DFT results

GeO2 (Cc), +1.5% biaxial strain in the (001) plane, other dimensions held | PBE | electron effective mass 0.51 mₑ
rutile magnesium fluoride | PW91 | electron effective mass 0.52 mₑ
YSc6InN8 (C2/m), uniaxial [001] strain of +2.4%, laterally clamped | PBE | electron effective mass 0.30 mₑ
Ce3ZrO8 (P4/mmm) | PBE+U+D3(BJ)-ATM (remark: doubtful) | electron effective mass 3.82 mₑ
Y3Sc2InN6 (P2/m), uniaxial strain ε = -1.5% along [100] | PBE | electron effective mass 0.26 mₑ
ScGaO3 (P63/mmc) | mBJ | electron effective mass 0.48 mₑ
TiSi4C5 (P3m1) | GFN1-xTB (tight binding) | electron effective mass 2.24 mₑ
titanium dioxide-II (Pbcn), uniaxial strain ε = +1.6% along [001] | LAK (remark: doubtful) | electron effective mass 2.04 mₑ [lab value: unstrained TiO2 (anatase, I41/amd): electron mass = 1 m_e (single crystal)]